Calculated properties

W3Mo in Cmmm was studied in WC, where its density of states within about 0.2 eV of the Fermi level equals 0.489 states/eV per atom.
A neutral Sc vacancy defect (site 1 of 2) in Sc2InN3 in P-3m1 (36-atom cell) was studied in PBE (remark: doubtful: the moment doesn't fit the electron count, so bands are partly filled on this k-mesh), where its net spin moment of the cell equals 1.691 μB and its largest spin moment on one atom equals 0.237 μB.